Simulation summary

We ran r2SCAN+rVV10//rev-vdW-DF2 on N₂H₄(a) → NH₂NH(a) + H(a) on the Ru(0001) facet (remark: the same calculation in rev-vdW-DF2 missed its lab check) and found that its activation barrier from the adsorbed reactant is 0.93 eV and its energy of the transition state relative to the gas-phase reactant is -0.98 eV.

We ran r2SCAN+rVV10//rev-vdW-DF2 on the reaction BF2* → BF* + F* on Mo(321) precovered with 23.4 B per nm² (1.11 nm² cell) (remark: the same calculation in rev-vdW-DF2 missed its lab check on clean surfaces' barriers; the layer has a lower arrangement that the search missed; the barrier may be too high, as the path starts above the reactants' lowest state; the surface itself rearranges; the layer rearranges into a lower form than its reference) and found that its activation barrier from the adsorbed reactant is 1.14 eV and its energy of the transition state less that on the clean surface, both relative to the gas is 1.00 eV.